First-principles data

mullite-type Bi2Al4O9, +2% biaxial strain in the (001) plane
functional: DFT (PBE)
remark: doubtful
orientationally averaged effective hole mass (harmonic average): 2.398 m₀

BaSrZr2O6 in P4/mmm, +1.2% biaxial strain in the (001) plane
functional: r2SCAN meta-GGA
remark: doubtful
orientationally averaged effective hole mass (harmonic average): 1.313 m₀